Simulation summary

compound & space group & case & method & remark & defect formation energy [eV] \\
\hline
ReMo$_3$S$_8$ & Pmm2, orthorhombic & $\mathrm{Vac_{Mo}}^{×}$ (site 2 of 3), relative to the pure elements, supercell of 24 atoms & r2SCAN+D3(BJ)-ATM & - & 4.93 \\
SiGe & P63mc & neutral Si vacancy (site 1 of 2), 32-atom cell, Ge-rich & MACE-MPA-0 (machine-learned potential) & - & 2.04 \\
MgZn$_{4}$O$_{5}$ & R3m & neutral oxygen vacancy (site 2 of 5), 30 atoms per supercell, pure elements as reference & PBE & - & 4.19 \\
Ge$_{13}$Si & R3m & neutral germanium vacancy (site 2 of 13), 42-atom host supercell, Ge-rich regime & PET-OMat-S (machine-learned potential) & - & 2.37 \\
In$_{3}$Ga$_{3}$Al$_{2}$N$_{8}$ & Cm & neutral indium vacancy (site 3 of 3), 32 atoms per supercell, pure elements as reference & PBE & - & 5.33 \\
Mg$_{3}$ZnO$_{4}$ & Pm$\bar{3}$m & neutral magnesium vacancy, 32 atoms per supercell, pure elements as reference & PBEsol & - & 7.57 \\
Ga$_{5}$P$_{3}$AsSb & Cm & neutral phosphorus vacancy (site 3 of 3), 30 atoms per supercell, pure elements as reference & PET-OMat-S+D3(BJ) (machine-learned potential) & - & 3.08 \\
lithium aluminum tetrabromide & Cmmm & neutral aluminum vacancy, 48 atoms per supercell, pure elements as reference & revPBE & doubtful: it includes the strain energy of another functional's geometry & 6.15 \\
tantalum heminitride & P$\bar{3}$1m & neutral nitrogen vacancy (site 1 of 2), 27-atom host supercell, N-rich regime & rSCAN & doubtful: it includes the strain energy of another functional's geometry & 3.59 \\
rutile magnesium difluoride & P4$_{2}$/mnm & neutral fluorine vacancy, 24-atom host supercell, Mg-rich regime & PBE & - & 1.46 \\
InGa4AlAs6 & P3m1 & neutral Al-on-As antisite (site 3 of 6), 36-atom cell, from the pure elements & PBEsol & - & 2.35 \\
zinc metasilicate & Cm & neutral silicon vacancy (4-fold site), 30 atoms per supercell, pure elements as reference & PBEsol & - & 9.97 \\
GaAlN$_{2}$ & P3m1 & neutral gallium-on-aluminum antisite defect, in-plane strain: -2% biaxial, plane: (0001), cell size: 36 atoms, μ$_{i}$ = μ$_{i}$(pure element) & PET-OMat-S (machine-learned potential) & - & 1.97 \\
Ga$_{5}$AlPAs$_{5}$ & Pm & neutral arsenic-on-gallium antisite defect (site 5 of 5), 24 atoms per supercell, pure elements as reference & PBE+D3(BJ) & doubtful: it includes the strain energy of another functional's geometry & 1.92 \\
InGaP$_{2}$ & P3m1 & neutral indium-on-phosphorus antisite defect (next to 3 Ga and 1 In), 36 atoms per supercell, pure elements as reference & PBEsol+D3 & doubtful: it includes the strain energy of another functional's geometry & 2.32 \\
BiPd & P6$_{3}$/mmc & neutral interstitial palladium, 32-atom host supercell, Pd-rich regime & PET-OMAD-S (machine-learned potential) & - & 0.10 \\
MgZnO$_{2}$ & R$\bar{3}$m & neutral magnesium vacancy, 28 atoms per supercell, pure elements as reference & PET-OMat-S (machine-learned potential) & - & 6.89 \\
In2Al3As2Sb3 & Cm & neutral As-on-In antisite (next to 4 Sb), 30-atom cell, from the pure elements & r2SCAN & - & 1.45 \\
LaPt$_{2}$Si & R$\bar{3}$m & neutral lanthanum vacancy, 32 atoms per supercell, pure elements as reference & PBE & doubtful: it includes the strain energy of another functional's geometry & 4.39 \\
SnPtTe4 & P2/m & neutral Te vacancy (next to 2 Pt and 1 Sn), 24-atom cell, from the pure elements & MACE-MPA-0 (machine-learned potential) & doubtful: it includes the strain energy of another functional's geometry & 0.98 \\
W$_{3}$Mo$_{2}$N$_{5}$ & P$\bar{6}$m2 & neutral oxygen interstitial, 40 atoms per supercell, pure elements as reference & PBE & doubtful: it includes the strain energy of another functional's geometry & 1.23 \\
Ge$_{2}$SnSiO$_{8}$ & Immm & neutral germanium vacancy, 36 atoms per supercell, pure elements as reference & RPBE & doubtful: it includes the strain energy of another functional's geometry & 10.50 \\
ScInYGaN4 & P2/m & neutral In-on-Sc antisite, 32-atom cell, from the pure elements & optB88-vdW & doubtful: it includes the strain energy of another functional's geometry & 4.82 \\
W$_{2}$V$_{2}$S$_{5}$Te$_{3}$ & Cm & neutral vanadium vacancy (site 2 of 2), 24 atoms per supercell, pure elements as reference & PBEsol & doubtful: it includes the strain energy of another functional's geometry & 4.18 \\